Simulation summary

## rhombohedral SrIn in R-3m, initially CuPt-type
DFT-PBEsol results
atomic volume: 35 Å^3/atom

## Ta2WCo5 in Pmmm, at 4 GPa
SevenNet-0 (machine-learned potential) results
atomic volume: 13 Å^3/atom

## GdHgAsO in P4/nmm
DFT-r2SCAN results
atomic volume: 20 Å^3/atom

## monoclinic HfV₂SnS₈ in P2/m
BEEF-vdW results
remark: doubtful: it relaxed to a cell whose proportions differ from the given one's by over 8%
atomic volume: 22 Å^3/atom